Computed values

Task: estimate the transition-state theory on HSE06-D3(BJ)//r²SCAN+rVV10 result for the reaction [C4H10O3P]* + Ru(dmbd)(CO)3 → [C4H10O3P]Ru(dmbd)(CO)2* + CO (Ru(dmbd)(CO)3 = tricarbonyl(2,3-dimethylbutadiene)ruthenium) at a full inhibitor layer of butylphosphonic acid (bound by BuPO3H2 + OH* → PC4H10O3* + H2O; 3.4 per nm²), less one molecule per cell, on OH-terminated amorphous SiO₂ (4.1 OH nm⁻²) (cell footprint 1.45 nm², gas pressure set to 10 Pa) (remark: not checked against measurements; a higher saddle may lie on the way; an unconfirmed saddle; one patch of a glass that a learned potential made; the reference layer relaxed to a lower form; the slab has a lower form; with estimated vibrations).
Answer: Arrhenius activation energy Ea with the adsorbed state as initial state, T = 250 °C 1.79 eV, log10 of the forward rate constant from the adsorbed state (s⁻¹) at 250 °C -3.5, decadic logarithm of the reverse reaction rate constant, k in s⁻¹, at 250 °C 9.6 and log10 of the probability of reaction per gas-surface collision at 250 °C -14.9

Q: What does transition-state theory on rev-vdW-DF2//r²SCAN+rVV10 give for the reaction O-H* + Hf(MeCp)2Me(OMe) → O-Hf(MeCp)2Me* + MeOH (Hf(MeCp)2Me(OMe) = methoxo(methyl)bis(methylcyclopentadienyl)hafnium) on Mo native oxide, modeled as a-MoO₃ with 4.1 OH/nm² (cell footprint 1.46 nm², gas pressure set to 10 Pa) (remark: this method missed its lab check on sticking probabilities; a lower, reacted state exists; an electron probably moves on adsorption; an upper limit; from a constrained structure, not a true saddle; one patch of a glass that a learned potential made; with estimated vibrations)?
A: The Arrhenius activation energy Ea with the adsorbed state as initial state, T = 250 °C is 0.12 eV and the log10 of the forward rate constant from the adsorbed state (s⁻¹) at 250 °C is 9.9.

Task: estimate the transition-state theory on r²SCAN+rVV10 result for the reaction Ru(EtCp)2 → C14H17Ru* + H* (by C-H scission; Ru(EtCp)2 = bis(ethylcyclopentadienyl)ruthenium) at a full inhibitor layer of butanal (bound by butanal → C4H7O* + ½ H2; 5.9 per nm²) on clean Mo(110) surface (cell footprint 1.54 nm², gas pressure set to 10 Pa) (remark: not checked against measurements; a higher saddle may lie on the way; the inhibitors move aside, over an unknown barrier; with estimated vibrations).
Answer: Arrhenius activation energy Ea with the adsorbed state as initial state, T = 250 °C 2.58 eV, log₁₀ of the Arrhenius prefactor for the surface reaction starting from the adsorbed state, in s⁻¹, at 250 °C 12.9, log10 of the forward rate constant from the adsorbed state (s⁻¹) at 250 °C -11.9, decadic logarithm of the reverse reaction rate constant, k in s⁻¹, at 250 °C 6.6 and log10 of the probability of reaction per gas-surface collision at 250 °C -25.3

Task: estimate the transition-state theory on HSE06-D3(BJ)//r²SCAN+rVV10 result for the reaction N-H* + Ru(acac)3 → N-Ru(acac)2* + Hacac (Ru(acac)3 = tris(acetylacetonato)ruthenium) at a full inhibitor layer of acetic acid (bound by AcOH + NH2* → C2H3O2* + NH3; 4.3 per nm²) on amorphous Si3N4 with 4.3 NH2 and 4.3 NH per nm² (1.16 nm² cell, gas at 10 Pa) (remark: not checked against measurements; crowded by its periodic images; from a constrained structure, not a true saddle; its edge-sharing tetrahedra may be unusually reactive; one patch of a glass that a learned potential made; the slab has a lower form; with estimated vibrations).
Answer: Arrhenius activation energy Ea with the adsorbed state as initial state, T = 250 °C 4.26 eV and log10 of the forward rate constant from the adsorbed state (s⁻¹) at 250 °C -29.4